Within ωB97X-D3(BJ), the transition state of the gas-phase protolysis MoH2(EtCp)2 + HCOOH → MoH(EtCp)2(HCOO) + H2 (on the singlet surface) is found to have a r(Mo–H) for the bond being broken of 2.37 Å, a Mo-H Mayer bond order (breaking bond) of 0.17, a r(H–O) for the bond being broken of 1.91 Å, a H-O Mayer bond order (breaking bond) of 0.03, a r(Mo–O) for the bond being formed of 2.94 Å and a Mayer bond order of the forming Mo-O bond of 0.23.